DFT results

1. the gas-phase dissociation SiH3(NHMe) → SiH3 + NHMe: PBE0-D3(BJ)//ωB97X-D3(BJ) (remark: not checked against measurements) 0 K bond dissociation energy 3.87 eV
2. the gas-phase dissociation Sc(OH)2 → Sc(OH) + OH: B2GP-PLYP-D3(BJ)//ωB97X-D3(BJ) (remark: not checked against measurements) 0 K bond dissociation energy 5.22 eV
3. removal of N2 from gaseous AuCl(N2) to leave AuCl: CCSD(T)//ωB97X-D3(BJ) (remark: not checked against measurements) 0 K bond dissociation energy 1.19 eV
4. IrHCl3 → IrCl3 + H (gas phase): PBE0-D3(BJ)//ωB97X-D3(BJ) (remark: not checked against measurements) 0 K bond dissociation energy 2.59 eV
5. gas-phase dissociation Ta(NtBu)(NEt2) → Ta(NEt2) + NtBu: ωB97M-V//ωB97X-D3(BJ) (remark: not checked against measurements) 0 K bond dissociation energy 5.82 eV
6. TaCl4(O2CH) → TaCl3(O2CH) + Cl (gas phase): r2SCAN-D4//ωB97X-D3(BJ) (remark: not checked against measurements) 0 K bond dissociation energy 4.01 eV
7. gas-phase dissociation WCl5(OMe2) → WCl4(OMe2) + Cl: PBE0-D3(BJ)//ωB97X-D3(BJ) (remark: not checked against measurements) 0 K bond dissociation energy 2.77 eV
8. MoFCl → MoCl + F (gas phase): PBE0-D3(BJ)//ωB97X-D3(BJ) (remark: not checked against measurements) 0 K bond dissociation energy 4.96 eV
9. RuO3F → RuO3 + F (gas phase): B2GP-PLYP-D3(BJ)//ωB97X-D3(BJ) (remark: not checked against measurements) 0 K bond dissociation energy 2.40 eV
10. reaction CF3CF=CH2(g) → CH2CFCF2(g) + F(g), parent molecule: 2,3,3,3-tetrafluoropropene: ωB97M-V//ωB97X-D3(BJ) (remark: not checked against measurements) 0 K bond dissociation energy 5.00 eV
11. removal of PH3 from gaseous InH2(PH3) to leave InH2: r2SCAN-D4//ωB97X-D3(BJ) (remark: not checked against measurements) 0 K bond dissociation energy 0.39 eV
12. gas-phase dissociation Al(SiMe3)Cl2 → AlCl2 + SiMe3: PBE0-D3(BJ)//ωB97X-D3(BJ) (remark: not checked against measurements) 0 K bond dissociation energy 2.99 eV
13. SiCl(SH) → Si(SH) + Cl (gas phase): PBE0-D3(BJ)//ωB97X-D3(BJ) (remark: not checked against measurements) 0 K bond dissociation energy 4.29 eV
14. gas-phase dissociation Ru(CO)4(NCMe) → Ru(CO)4 + MeCN, NCMe: acetonitrile: B2GP-PLYP-D3(BJ)//ωB97X-D3(BJ) (remark: not checked against measurements) 0 K bond dissociation energy 0.93 eV
15. ScCl2Br → ScClBr + Cl (gas phase): r2SCAN-D4//ωB97X-D3(BJ) (remark: not checked against measurements) 0 K bond dissociation energy 5.25 eV
16. gas-phase dissociation InMe(acac) → InMe + acac, acac: acetylacetonato: B2GP-PLYP-D3(BJ)//ωB97X-D3(BJ) (remark: not checked against measurements) 0 K bond dissociation energy 2.48 eV